## tetragonal IrZn8 in I4/mmm
PET-MAD-S 1.6 (machine-learned potential) results
ΔEf: -0.10 eV per atom

## tetragonal Ba4SrCa3 in P4/mmm, Sr-site Zr, substitution level 1/4
HSE results
substitution energy E_sub: 2.39 eV

## monoclinic SbVS4 in C2/m, nanosheet, 1-layer slab
r2SCAN+D3(BJ) results
average distance from each atom to its closest neighbor: 2.451 angstrom
height difference Δz between the highest and lowest atoms: 2.890 angstrom
a: 3.497 angstrom
cell length b: 6.231 angstrom

## hexagonal Ca3MnGa3Ge2 in P-62m
HISS results
calculated energy band gap: 0.00 eV

## ZrCoGe in Pnma, (001) surface, 3.6 Å film
SOGGA results
remark: doubtful: it includes the strain energy of another functional's geometry
γ_surf: 2.49 J/m^2

## trigonal Zr2O in P-3m1, (11-20) slab, slab thickness = 4.9 Å
r2SCAN+rVV10 results
work function φ: 3.19 eV

## tetragonal Ti2VCN2 in I4/mmm
GGA-PBEsol results
bulk modulus: 303 GPa

## tetragonal Ag2CuSnS4 in I-4, neutral Sn self-interstitial, 32-atom host supercell
r²SCAN results
density of states N(E) averaged over approximately EF ± 0.4 eV: 0.334 states/eV per atom